formula, symmetry, case, method, remark, result
MgGa2Se4, P-42m, -, PBEsol+D3, -, G_VRH 20.22 GPa; isotropic Young's modulus in the Voigt–Reuss–Hill (VRH) scheme 52.80 GPa; single-crystal elastic constant C11 66.40 GPa; single-crystal elastic constant C12 49.47 GPa; single-crystal elastic constant C13 32.22 GPa
Al4NP3, Amm2, +1.5% equibiaxial strain in (001), DFT-HSE06, -, calculated energy band gap 0.31 eV
Sn2ZrS3Se3, P3m1, at 2 GPa, evGW0@r²SCAN, -, calculated smallest direct gap 1.789 eV
Y2NS, P63/mmc, -, LAK, -, calculated energy band gap 0.00 eV
MgLaZn2Cd, I-4m2, fixed MgLaZn2In cell, DFT-r2SCAN, -, average distance from each atom to its closest neighbor 2.752 angstrom; average nearest-neighbor distance at the 4-coordinate Cd site 2.758 angstrom
CsYHgBr6, P312, -, GW (G₀W₀@PBE), -, calculated energy band gap 3.97 eV
CaAl2O4, P21/m, "(001) biaxial strain, ε∥ = +1.6%, ε⊥ = 0", DFT-HSE06, -, average distance from each atom to its closest neighbor 1.959 angstrom; distance from oxygen to the closest atom in its first coordination shell 1.879 angstrom; longest O bond length in the first coordination shell 1.995 angstrom
Sc2Zr2Cu, I4/mmm, -, DFT-PBEsol, -, "single-crystal elastic constant C33 111.0 GPa; single-crystal elastic constant C44 48.52 GPa; Drude ħω_p (rms average over x, y and z) 3.757 eV; in-plane Drude plasma frequency 4.053 eV; unscreened plasma frequency along c 3.081 eV; (ρλ)_avg over directions 10.58 10⁻¹⁶ Ω m²"
ordered Mg0.2Hg0.8S0.2Se0.8, R3m, -, DFT-r2SCAN, without LO-TO splitting, top zone-centre optical mode 292 cm⁻¹
Ca3GaO, Pm-3m, +0.8% equibiaxial strain in (001), DFT-HSE06, "doubtful: the k-mesh, or the interpolation on it, may be too coarse; without LO-TO splitting", top zone-centre optical mode 299 cm⁻¹
Ba2TiMnSe6, P-3m1, "(0001) biaxial strain, ε∥ = +2.25%, ε⊥ = 0", DFT-PBEsol, not the ground state, N(E) within ~0.2 eV of EF 0.319 states/eV per atom; DOS spin polarization near EF -4.78 %; largest local magnetic moment (spin contribution) 2.721 Bohr magnetons; strain energy 7.359 meV atom⁻¹; average in-plane stress (tensile positive) 2.048 GPa
TaRuNiAl, F-43m, -, DFT-PBEsol, -, volume per atom 13.9 A^3/atom
Mn2CuGe, P4/mmm, -, DFT-r2SCAN, -, N(E) within ~0.2 eV of EF 0.653 states/eV per atom; average electron speed at the Fermi level 3.598 10⁵ m/s; DOS spin polarization near EF -39.82 %; largest local magnetic moment (spin contribution) 3.294 Bohr magnetons
Rb2MgSiS4, I-42m, -, PET-OMAD-S (machine-learned potential), -, volume per atom 24.7 A^3/atom
HfW, Fd-3m, -, DFT-HSE06, -, volume per atom 18.2 A^3/atom
ordered Al1.5Ga0.5NAs, Cmm2, -, PET-OMat-S (machine-learned potential), -, formation enthalpy -0.49 eV per atom